According to transition-state theory on r2SCAN+rVV10, the reaction Si(nPr)(OMe)3 → Si(nPr)(OMe)2* + OMe* (Si(nPr)(OMe)3 = trimethoxy(propyl)silane) on clean W(110) surface (1.13 nm² cell, gas at 10 Pa) (remark: this method missed its lab check on sticking probabilities) has a log10 of the reverse rate constant in s⁻¹ (250 °C) of 4.8 and a log10 of the reaction probability per collision (250 °C) of 0.0.

According to transition-state theory on r2SCAN+rVV10, the reaction Mo(NMe2)4 → C8H23MoN4* + H* (by C-H scission, on the surface's metal atoms; Mo(NMe2)4 = tetrakis(dimethylamido)molybdenum) at a full inhibitor layer of aniline (bound by aniline → C6H6N* + ½ H2; 4.5 per nm²), less one molecule per cell, on bare TiN(100) (1.78 nm² cell, gas at 10 Pa) (remark: not checked against measurements; from a constrained structure, not a true saddle; other bonds change too; with estimated vibrations) has a log10 of the reverse rate constant in s⁻¹ (250 °C) of 7.2.

At the transition-state theory on r2SCAN+rVV10 level, the reaction InCp → C5H4In* + H* (by C-H scission; InCp = (cyclopentadienyl)indium) on clean Mo(110) surface (1.12 nm² cell, gas at 10 Pa) (remark: this method missed its lab check on sticking probabilities; a higher saddle may lie on the way; with estimated vibrations) shows a log10 of the reverse rate constant in s⁻¹ (250 °C) of 4.2 and a log10 of the reaction probability per collision (250 °C) of 0.0.

According to transition-state theory on optB88-vdW//r2SCAN+rVV10, the reaction Ru(EtCp)2 → C14H17Ru* + H* (by C-H scission; Ru(EtCp)2 = bis(ethylcyclopentadienyl)ruthenium) at a full inhibitor layer of benzenethiol (bound by PhSH → C6H5* + S* + ½ H2; 1.9 per nm²), less one molecule per cell, on bare Ru(0001) (1.57 nm² cell, gas at 10 Pa) (remark: not checked against measurements; an unconfirmed saddle; no path to this product was searched; the inhibitors move aside, over an unknown barrier; with estimated vibrations) has a log10 of the reverse rate constant in s⁻¹ (250 °C) of 1.1.